Computed values

| formula | case | theory | remark | lower limit of log10 of the uptake-rate ratio Cu(100)/SiO2 at 250 °C | lower limit of log10 of the uptake-rate ratio Cu(100)/SiO2 at 350 °C | upper limit of the log10 uptake-rate ratio Cu(100)/SiO2 at 250 °C | upper limit of the log10 uptake-rate ratio Cu(100)/SiO2 at 350 °C |
|---|---|---|---|---|---|---|---|
| bare Cu(100) versus amorphous SiO2 with 4.1 OH per nm² | initial uptake of tetrakis(ethylmethylamido)hafnium with no inhibitor, precursor at 10 Pa | transition-state theory on optB88-vdW//r2SCAN+rVV10 (no better than guessing on published processes) | r2SCAN+rVV10 missed its lab check on sticking probabilities; first steps on ideal surfaces, not a film's selectivity; one patch of a glass that a learned potential made; the limits are for a further step that takes 1 s or no time; the slab has a lower form; this approach missed its lab check on selectivity; uptake on SiO2 may be too high | -2.0 | -4.3 | 0.0 | -0.5 |